Simulation summary

* Sc3Mg2Ag4 (P-3m1): r2SCAN meta-GGA ⟨V_Bader⟩(Sc) 13.5 Å^3, ⟨V_Bader⟩(Mg) 7.0 Å^3, ⟨V_Bader⟩(Ag) 30.5 Å^3
* MnPtAu6 (C2/m): r2SCAN meta-GGA ⟨V_Bader⟩(Mn) 11.0 Å^3, ⟨V_Bader⟩(Pt) 17.5 Å^3, ⟨V_Bader⟩(Au) 17.8 Å^3
* CuMn7(PO4)12 (P1): r²SCAN+U ⟨V_Bader⟩(Cu) 7.5 Å^3, ⟨V_Bader⟩(Mn) 6.5 Å^3, ⟨V_Bader⟩(P) 2.8 Å^3, ⟨V_Bader⟩(O) 14.4 Å^3
* RbAuTe (P63/mmc): r²SCAN+rVV10 ⟨V_Bader⟩(Rb) 27.7 Å^3, ⟨V_Bader⟩(Au) 32.1 Å^3, ⟨V_Bader⟩(Te) 38.6 Å^3
* BaRh(BO3)2 (R-3): r2SCAN meta-GGA ⟨V_Bader⟩(Ba) 24.3 Å^3, ⟨V_Bader⟩(Rh) 10.8 Å^3, ⟨V_Bader⟩(B) 1.7 Å^3, ⟨V_Bader⟩(O) 14.2 Å^3
* Nb2RuAu (I4/mmm): r2SCAN meta-GGA ⟨V_Bader⟩(Nb) 13.9 Å^3, ⟨V_Bader⟩(Ru) 17.8 Å^3, ⟨V_Bader⟩(Au) 19.8 Å^3
* CaMg4Cu (Pmma): r2SCAN meta-GGA ⟨V_Bader⟩(Ca) 17.3 Å^3, ⟨V_Bader⟩(Mg) 17.5 Å^3, ⟨V_Bader⟩(Cu) 51.6 Å^3
* Sr3Pt7Sn2 (R-3m): r2SCAN meta-GGA ⟨V_Bader⟩(Sr) 17.7 Å^3, ⟨V_Bader⟩(Pt) 22.7 Å^3, ⟨V_Bader⟩(Sn) 17.3 Å^3
* YbAu3Ga7 (R-3c): r2SCAN meta-GGA ⟨V_Bader⟩(Yb) 16.6 Å^3, ⟨V_Bader⟩(Au) 24.1 Å^3, ⟨V_Bader⟩(Ga) 16.0 Å^3
* K6CdO4 (P6_3mc): r2SCAN meta-GGA ⟨V_Bader⟩(K) 19.8 Å^3, ⟨V_Bader⟩(Cd) 16.5 Å^3, ⟨V_Bader⟩(O) 19.4 Å^3
* Ba4Ir3NbO12 (R-3m): r2SCAN meta-GGA ⟨V_Bader⟩(Ba) 21.8 Å^3, ⟨V_Bader⟩(Ir) 11.9 Å^3, ⟨V_Bader⟩(Nb) 9.0 Å^3, ⟨V_Bader⟩(O) 12.0 Å^3
* Li5VO(PO4)2 (Ibam): r²SCAN+U ⟨V_Bader⟩(Li) 3.1 Å^3, ⟨V_Bader⟩(V) 7.8 Å^3, ⟨V_Bader⟩(P) 2.7 Å^3, ⟨V_Bader⟩(O) 15.3 Å^3
* Yb2GeSe4 (P21/m): r²SCAN+rVV10 ⟨V_Bader⟩(Yb) 17.1 Å^3, ⟨V_Bader⟩(Ge) 15.0 Å^3, ⟨V_Bader⟩(Se) 31.1 Å^3
* Rb2SnCl4F2 (C2/m): r²SCAN+rVV10 ⟨V_Bader⟩(Rb) 26.6 Å^3, ⟨V_Bader⟩(Sn) 11.2 Å^3, ⟨V_Bader⟩(Cl) 30.1 Å^3, ⟨V_Bader⟩(F) 17.1 Å^3
* CaRhGa4 (Cmcm): r2SCAN meta-GGA ⟨V_Bader⟩(Ca) 13.4 Å^3, ⟨V_Bader⟩(Rh) 20.7 Å^3, ⟨V_Bader⟩(Ga) 18.6 Å^3
* YNiPdIn (F-43m): r2SCAN meta-GGA ⟨V_Bader⟩(Y) 14.1 Å^3, ⟨V_Bader⟩(Ni) 17.5 Å^3, ⟨V_Bader⟩(Pd) 21.3 Å^3, ⟨V_Bader⟩(In) 19.6 Å^3
* LaSi3N5 (P2_12_12_1): r2SCAN meta-GGA ⟨V_Bader⟩(La) 19.3 Å^3, ⟨V_Bader⟩(Si) 3.2 Å^3, ⟨V_Bader⟩(N) 15.6 Å^3
* LaPdZn3 (P63/mmc): r2SCAN meta-GGA ⟨V_Bader⟩(La) 23.3 Å^3, ⟨V_Bader⟩(Pd) 19.8 Å^3, ⟨V_Bader⟩(Zn) 18.1 Å^3
* Y3Zr2TaN6 (C2/m): r2SCAN meta-GGA ⟨V_Bader⟩(Y) 12.8 Å^3, ⟨V_Bader⟩(Zr) 11.5 Å^3, ⟨V_Bader⟩(Ta) 11.6 Å^3, ⟨V_Bader⟩(N) 13.4 Å^3
* Sc3AgZn8 (P3m1): r2SCAN meta-GGA ⟨V_Bader⟩(Sc) 12.1 Å^3, ⟨V_Bader⟩(Ag) 20.9 Å^3, ⟨V_Bader⟩(Zn) 17.0 Å^3
* Y2PtSn (P2_1/m): r2SCAN meta-GGA ⟨V_Bader⟩(Y) 16.5 Å^3, ⟨V_Bader⟩(Pt) 32.5 Å^3, ⟨V_Bader⟩(Sn) 34.9 Å^3
* La6SnSb2Te3 (C2/m): r²SCAN+rVV10 ⟨V_Bader⟩(La) 24.8 Å^3, ⟨V_Bader⟩(Sn) 44.6 Å^3, ⟨V_Bader⟩(Sb) 44.4 Å^3, ⟨V_Bader⟩(Te) 44.1 Å^3
* CaYAu2 (P4/mmm): r2SCAN meta-GGA ⟨V_Bader⟩(Ca) 14.3 Å^3, ⟨V_Bader⟩(Y) 15.1 Å^3, ⟨V_Bader⟩(Au) 32.1 Å^3
* CoCu3Be4 (P4/mmm): r2SCAN meta-GGA ⟨V_Bader⟩(Co) 17.1 Å^3, ⟨V_Bader⟩(Cu) 15.8 Å^3, ⟨V_Bader⟩(Be) 2.4 Å^3
* Sr2Ca2Bi2O (I4/mmm): r²SCAN+rVV10 ⟨V_Bader⟩(Sr) 21.2 Å^3, ⟨V_Bader⟩(Ca) 13.9 Å^3, ⟨V_Bader⟩(Bi) 55.2 Å^3, ⟨V_Bader⟩(O) 17.4 Å^3
* NaCdSbS3 (C2/c): r2SCAN meta-GGA ⟨V_Bader⟩(Na) 9.9 Å^3, ⟨V_Bader⟩(Cd) 18.0 Å^3, ⟨V_Bader⟩(Sb) 23.8 Å^3, ⟨V_Bader⟩(S) 30.0 Å^3
* Au2In3Sn (R3m): r2SCAN meta-GGA ⟨V_Bader⟩(Au) 26.3 Å^3, ⟨V_Bader⟩(In) 22.4 Å^3, ⟨V_Bader⟩(Sn) 24.9 Å^3
* Li2AgI3 (Cc): r²SCAN+rVV10 ⟨V_Bader⟩(Li) 4.1 Å^3, ⟨V_Bader⟩(Ag) 25.6 Å^3, ⟨V_Bader⟩(I) 54.0 Å^3
* FeSb4 (C2221): r2SCAN meta-GGA ⟨V_Bader⟩(Fe) 13.7 Å^3, ⟨V_Bader⟩(Sb) 26.8 Å^3
* SrAu2In5 (Immm): r2SCAN meta-GGA ⟨V_Bader⟩(Sr) 21.3 Å^3, ⟨V_Bader⟩(Au) 28.3 Å^3, ⟨V_Bader⟩(In) 24.1 Å^3
* K2LiMnP2 (Ibam): r2SCAN meta-GGA ⟨V_Bader⟩(K) 22.7 Å^3, ⟨V_Bader⟩(Li) 3.8 Å^3, ⟨V_Bader⟩(Mn) 13.4 Å^3, ⟨V_Bader⟩(P) 38.4 Å^3
* Hf4Ir3Cu (I4/mmm): r2SCAN meta-GGA ⟨V_Bader⟩(Hf) 12.9 Å^3, ⟨V_Bader⟩(Ir) 24.3 Å^3, ⟨V_Bader⟩(Cu) 14.8 Å^3